Computed values

crystal, case, theory, remark, trap level E_t(+2/0) referenced to E_V of orthorhombic Hf0.5Zr0.5O2 [eV], transition level below conduction band of orthorhombic Hf0.5Zr0.5O2 (+2/0) [eV], Fermi level above the amorphous SiO2 VBM at which charge states +2 and 0 have equal formation energy [eV], (+2/0) charge transition level below the CBM of amorphous SiO2 [eV]
V_O near the orthorhombic Hf0.5Zr0.5O2(100)/amorphous SiO2 interface, "0.4 Å into orthorhombic Hf0.5Zr0.5O2 from interface 2, site bonded to 1 Hf + 1 Zr", HSE06, one site in one model; this method missed its lab check, 4.59, 0.97, 5.04, 2.43